When the second transition state in the aqueous cleavage of the Si-O bond of Si(CH3)(OH)2-OSiH3 (a cluster model of a low-k organosilicate) by HF2⁻ (3 further explicit waters, etchant at 1 mol/L, associative path; at this point: Si-O breaks and H transfer) is calculated with ωB97M-V/SMD//B3LYP-D4, the Si-O Wiberg bond order (bond to the leaving group) is 0.38, the intrinsic atomic orbital charge on the central Si is 1.82 e and the intrinsic atomic orbital charge on the leaving O is -0.93 e.
When the second transition state in the aqueous cleavage of the Si-O bond of SiF3-OB(OH)3⁻ (a cluster model of borosilicate glass) by HF2⁻ (3 further explicit waters, etchant at 1 mol/L, associative path; at this point: Si-O forms and H transfer) is calculated with ωB97M-V/SMD//B3LYP-D4 (remark: continuum solvation is poor at so high a charge), the Si-O Wiberg bond order (bond to the leaving group) is 0.64, the intrinsic atomic orbital charge on the central Si is 2.02 e, the intrinsic atomic orbital charge on the leaving O is -0.84 e and the Si-O Wiberg bond order (forming bond) is 0.08.
When the first transition state of Si-O bond breaking in the wet etching of SiO2 by aqueous OH⁻ (cluster model SiF3-OSi(OH)2F) (3 further explicit waters, etchant at 1 mol/L, associative path; at this point: Si-O forms) is calculated with ωB97M-V/SMD//B3LYP-D4 (remark: the vibrations don't confirm a saddle), the Si-O Wiberg bond order (bond to the leaving group) is 0.80, the intrinsic atomic orbital charge on the central Si is 2.11 e, the intrinsic atomic orbital charge on the leaving O is -1.03 e and the Si-O Wiberg bond order (forming bond) is 0.09.
When intermediate 1 in the scission of the Si-O bond of SiO2 (cluster model SiF3-OSiH3) by the NH2O⁻ anion in an aqueous medium (3 further explicit waters, etchant at 1 mol/L, associative path; at this point: adduct) is calculated with ωB97M-V/SMD//B3LYP-D4, the Si-O Wiberg bond order (bond to the leaving group) is 0.69, the intrinsic atomic orbital charge on the central Si is 2.00 e, the intrinsic atomic orbital charge on the leaving O is -1.03 e and the Si-N Wiberg bond order (new bond) is 0.45.
When the third transition state in the aqueous cleavage of the Si-O bond of Si(OSiH3)3-OSiH3 (a cluster model of SiO2) by acid hydrolysis with H3O⁺ (3 further explicit waters, etchant at 1 mol/L, associative path; at this point: Si-O breaks) is calculated with ωB97M-V/SMD//B3LYP-D4, the Si-O Wiberg bond order (bond to the leaving group) is 0.21, the intrinsic atomic orbital charge on the central Si is 1.92 e and the intrinsic atomic orbital charge on the leaving O is -0.86 e.
We ran ωB97M-V/SMD//B3LYP-D4 on the first intermediate in the aqueous cleavage of the Si-O bond of SiF-O at a corner of the cage Si4O6, whose other corners bear H (a cluster model of SiO2) by HF2⁻ (3 further explicit waters, etchant at 1 mol/L, associative path; at this point: adduct) and found that its Si-O Wiberg bond order (bond to the leaving group) is 0.51, its intrinsic atomic orbital charge on the central Si is 1.96 e and its intrinsic atomic orbital charge on the leaving O is -1.02 e.
When the first transition state in the aqueous cleavage of the Si-O bond of Si(CH3)3-OSi(OH)3 (a cluster model of a silylated oxide or low-k film) by F⁻ with NH4⁺ (3 further explicit waters, etchant at 1 mol/L, its parts already together, associative path; at this point: Si-F forms) is calculated with ωB97M-V/SMD//B3LYP-D4, the Si-O Wiberg bond order (bond to the leaving group) is 0.52, the intrinsic atomic orbital charge on the central Si is 1.54 e, the intrinsic atomic orbital charge on the leaving O is -1.02 e and the Si-F Wiberg bond order (forming bond) is 0.21.
When the intermediate in the aqueous cleavage of the Si-O bond of Si(CH3)2-O in the ring Si(CH3)2O(SiH2O)2 (a cluster model of a low-k organosilicate) by F⁻ (3 further explicit waters, etchant at 1 mol/L, associative path; at this point: adduct) is calculated with ωB97M-V/SMD//B3LYP-D4, the Si-O Wiberg bond order (bond to the leaving group) is 0.68, the intrinsic atomic orbital charge on the central Si is 1.67 e, the intrinsic atomic orbital charge on the leaving O is -1.00 e and the Si-F Wiberg bond order (new bond) is 0.28.
We ran ωB97M-V/SMD//B3LYP-D4 on the third transition state in the aqueous cleavage of the Si-O bond of SiF3-OGe(OH)3 (a cluster model of SiGe's oxide) by acid hydrolysis with H3O⁺ (3 further explicit waters, etchant at 1 mol/L, associative path; at this point: H transfer) and found that its Si-O Wiberg bond order (bond to the leaving group) is 0.46, its intrinsic atomic orbital charge on the central Si is 2.04 e and its intrinsic atomic orbital charge on the leaving O is -0.86 e.
We ran ωB97M-V/SMD//B3LYP-D4 on the second transition state in the aqueous cleavage of the Si-O bond of Si(OSiH3)2(OH)-OSiH3 (a cluster model of SiO2) by OH⁻ (3 further explicit waters, etchant at 1 mol/L, associative path; at this point: Si-O breaks) and found that its Si-O Wiberg bond order (bond to the leaving group) is 0.22, its intrinsic atomic orbital charge on the central Si is 1.88 e and its intrinsic atomic orbital charge on the leaving O is -1.02 e.
We ran ωB97M-V/SMD//B3LYP-D4 on the third intermediate in the aqueous cleavage of the Si-O bond of Si(CH(CH3)2)(OH)2-OSiH3 (a cluster model of a low-k film or a silane's monolayer) by HF with H3O⁺ (3 further explicit waters, etchant at 1 mol/L, its parts already together, associative path; at this point: adduct) and found that its Si-O Wiberg bond order (bond to the leaving group) is 0.28, its intrinsic atomic orbital charge on the central Si is 1.82 e, its intrinsic atomic orbital charge on the leaving O is -0.84 e and its Si-F Wiberg bond order (new bond) is 0.55.
When the third transition state of the Si-O cleavage reaction in the aqueous etching of SiO2 by HF (modeled with the SiF3-OSiH3 cluster) (3 further explicit waters, etchant at 1 mol/L, associative path; at this point: H transfer) is calculated with ωB97M-V/SMD//B3LYP-D4, the Si-O Wiberg bond order (bond to the leaving group) is 0.47, the intrinsic atomic orbital charge on the central Si is 2.00 e and the intrinsic atomic orbital charge on the leaving O is -0.91 e.
We ran ωB97M-V/SMD//B3LYP-D4 on the fourth transition state in the aqueous cleavage of the Si-O bond of SiF3-OSi(OH)3 (a cluster model of SiO2) by acid hydrolysis with H3O⁺ (3 further explicit waters, etchant at 1 mol/L, associative path; at this point: Si-O breaks) and found that its Si-O Wiberg bond order (bond to the leaving group) is 0.13, its intrinsic atomic orbital charge on the central Si is 2.11 e and its intrinsic atomic orbital charge on the leaving O is -0.88 e.
When the second intermediate in the aqueous cleavage of the Si-O bond of SiF3-OSi(OSiH3)3 (a cluster model of SiO2) by HF with H3O⁺ (3 further explicit waters, etchant at 1 mol/L, its parts already together, associative path; at this point: adduct) is calculated with ωB97M-V/SMD//B3LYP-D4, the Si-O Wiberg bond order (bond to the leaving group) is 0.51, the intrinsic atomic orbital charge on the central Si is 1.99 e and the intrinsic atomic orbital charge on the leaving O is -0.97 e.
When the first transition state in the aqueous cleavage of the Si-O bond of Si(OSiH3)2(CH3)-OSiH3 (a cluster model of a low-k organosilicate) by water (helped by NH3) (3 further explicit waters, etchant at 1 mol/L, associative path; at this point: Si-O forms and H transfer) is calculated with ωB97M-V/SMD//B3LYP-D4, the Si-O Wiberg bond order (bond to the leaving group) is 0.68, the intrinsic atomic orbital charge on the central Si is 1.75 e, the intrinsic atomic orbital charge on the leaving O is -1.01 e and the Si-O Wiberg bond order (forming bond) is 0.41.
We ran ωB97M-V/SMD//B3LYP-D4 on the fourth transition state in the aqueous cleavage of the Si-O bond of Si(OH)F2-OSiH3 (a cluster model of SiO2) by water (helped by acetic acid) (3 further explicit waters, etchant at 1 mol/L, associative path; at this point: Si-O breaks) and found that its Si-O Wiberg bond order (bond to the leaving group) is 0.23, its intrinsic atomic orbital charge on the central Si is 1.99 e and its intrinsic atomic orbital charge on the leaving O is -0.86 e.
We ran ωB97M-V/SMD//B3LYP-D4 on the first transition state in the aqueous cleavage of the Si-O bond of Si(OH)2F-OSiH3 (a cluster model of SiO2) by acid hydrolysis with H3O⁺ (2 further explicit waters, etchant at 1 mol/L, associative path; at this point: Si-O forms and H transfer) and found that its Si-O Wiberg bond order (bond to the leaving group) is 0.54, its intrinsic atomic orbital charge on the central Si is 1.94 e, its intrinsic atomic orbital charge on the leaving O is -0.94 e and its Si-O Wiberg bond order (forming bond) is 0.31.
We ran ωB97M-V/SMD//B3LYP-D4 on the second transition state in the aqueous cleavage of the Si-O bond of Si-OH at a corner of the cage Si4O6, whose other corners bear H (a cluster model of SiO2) by H3PO4 (3 further explicit waters, etchant at 1 mol/L, associative path; at this point: H transfer) and found that its Si-O Wiberg bond order (bond to the leaving group) is 0.52, its intrinsic atomic orbital charge on the central Si is 1.87 e and its intrinsic atomic orbital charge on the leaving O is -0.76 e.
We ran ωB97M-V/SMD//B3LYP-D4 on the third transition state in the aqueous cleavage of the Si-O bond of Si(OH)F2-OSiH3 (a cluster model of SiO2) by water (helped by H2SO4) (3 further explicit waters, etchant at 1 mol/L, its parts already together, associative path; at this point: Si-O breaks) and found that its Si-O Wiberg bond order (bond to the leaving group) is 0.22, its intrinsic atomic orbital charge on the central Si is 2.01 e and its intrinsic atomic orbital charge on the leaving O is -0.87 e.
We ran ωB97M-V/SMD//B3LYP-D4 on the second transition state in the aqueous cleavage of the Si-O bond of SiH-O at a corner of the cage Si4O6, whose other corners bear H (a cluster model of hydrogen silsesquioxane) by F⁻ (3 further explicit waters, etchant at 1 mol/L, associative path; at this point: Si-O breaks) and found that its Si-O Wiberg bond order (bond to the leaving group) is 0.25, its intrinsic atomic orbital charge on the central Si is 1.66 e and its intrinsic atomic orbital charge on the leaving O is -1.02 e.
We ran ωB97M-V/SMD//B3LYP-D4 on the first transition state in the aqueous cleavage of the Si-O bond of Si(OH)3-OSiH3 (a cluster model of SiO2) by acid hydrolysis with H3O⁺ (3 further explicit waters, etchant at 1 mol/L, associative path; at this point: Si-O forms and H transfer) and found that its Si-O Wiberg bond order (bond to the leaving group) is 0.47, its intrinsic atomic orbital charge on the central Si is 1.89 e, its intrinsic atomic orbital charge on the leaving O is -0.88 e and its Si-O Wiberg bond order (forming bond) is 0.34.
When the second transition state in the aqueous cleavage of the Si-O bond of Si(OH)3-OSiH3 (a cluster model of SiO2) by OH⁻ with N(CH3)4⁺ (3 further explicit waters, etchant at 1 mol/L, its parts already together, associative path; at this point: Si-O breaks) is calculated with ωB97M-V/SMD//B3LYP-D4, the Si-O Wiberg bond order (bond to the leaving group) is 0.24, the intrinsic atomic orbital charge on the central Si is 1.88 e and the intrinsic atomic orbital charge on the leaving O is -1.06 e.
When the first transition state in the aqueous cleavage of the Si-O bond of Si(OH)3-OZr(OH)3 (a cluster model of a silicate of Zr) by H3PO4 (3 further explicit waters, etchant at 1 mol/L, associative path; at this point: Si-O forms) is calculated with ωB97M-V/SMD//B3LYP-D4, the Si-O Wiberg bond order (bond to the leaving group) is 0.62, the intrinsic atomic orbital charge on the central Si is 1.89 e, the intrinsic atomic orbital charge on the leaving O is -0.86 e and the Si-O Wiberg bond order (forming bond) is 0.27.
We ran ωB97M-V/SMD//B3LYP-D4 on the first transition state in the aqueous cleavage of the Si-O bond of Si(OH)-O at a corner of the prism Si6O9, on the edge between its two triangles, whose other corners bear H (a cluster model of SiO2) by H3PO4 (3 further explicit waters, etchant at 1 mol/L, associative path; at this point: Si-O forms) and found that its Si-O Wiberg bond order (bond to the leaving group) is 0.69, its intrinsic atomic orbital charge on the central Si is 1.91 e, its intrinsic atomic orbital charge on the leaving O is -1.00 e and its Si-O Wiberg bond order (forming bond) is 0.18.